First-principles data

## diiron silicide [P-3m1, #164], Si-site Bi (BiSi), 1 in 12
PBEsol results
density of states within about 0.4 eV of the Fermi level: 0.724 states/eV per atom
spin polarisation near the Fermi level: 18.78 %
net spin moment of the cell: 25.28 μB
largest spin moment on one atom: 2.578 μB

## Ba2Ti6O13 [C2/m, #12], Ti-site La (LaTi) (site 3 of 3), 1 in 12
PBEsol results
density of states within about 0.4 eV of the Fermi level: 0.277 states/eV per atom

## blue gold (AuIn2)
rev-vdW-DF2 results
density of states within about 0.4 eV of the Fermi level: 0.314 states/eV per atom

## pentatantalum trisilicide [Fmmm, #69], Si-site In (InSi) (10-fold site), 1 in 12
optB86b-vdW results
density of states within about 0.4 eV of the Fermi level: 0.348 states/eV per atom

## B2 CaCd [Pm-3m, #221]
HISS results
density of states within about 0.4 eV of the Fermi level: 0.558 states/eV per atom

## Hf3TiSe5Te3 [P3m1]
LDA+SOC results
density of states within about 0.4 eV of the Fermi level: 0.338 states/eV per atom

## Ca2Pd9Sb4 [P-3m1, #164], neutral interstitial Pd (Pd_i), 45-atom cell
optB88-vdW results
density of states within about 0.4 eV of the Fermi level: 0.488 states/eV per atom

## SrAu2In [P63/mmc], neutral H interstitial, 32-atom cell
LDA results
density of states within about 0.4 eV of the Fermi level: 0.427 states/eV per atom

## Ba2Ag2Zn4GaPb [C2, #5]
r²SCAN results
density of states within about 0.4 eV of the Fermi level: 0.462 states/eV per atom
energy of mixing from BaAgZn2Ga and BaAgZn2Pb in the Imm2 structure: -12.93 meV/atom

## Sr2Ir2InSi [P4mm], Ba substituting for Sr (9-fold site), 1 in 8
r2SCAN+SOC results
density of states within about 0.4 eV of the Fermi level: 0.443 states/eV per atom

## NbAl8 [C2/m, #12], close pair
vdW-DF3-opt1 results
density of states within about 0.4 eV of the Fermi level: 0.474 states/eV per atom

## Sn2Cd6TeSSe6 [Amm2]
HSE06 results
density of states within about 0.4 eV of the Fermi level: 0.110 states/eV per atom

## Ca2Zn7Ga [P-4m2, #115], neutral interstitial Ga (Ga_i), 30-atom cell
PBEsol results
density of states within about 0.4 eV of the Fermi level: 0.401 states/eV per atom

## Hf2GaC [R3m, #160], Ga-site Si (SiGa), 1 in 7
PBEsol results
density of states within about 0.4 eV of the Fermi level: 0.339 states/eV per atom

## Mo2CuAl9 [P312, #149]
HSE06 results
density of states within about 0.4 eV of the Fermi level: 0.395 states/eV per atom

## NiAs-type SnCu
BEEF-vdW results
density of states within about 0.4 eV of the Fermi level: 0.356 states/eV per atom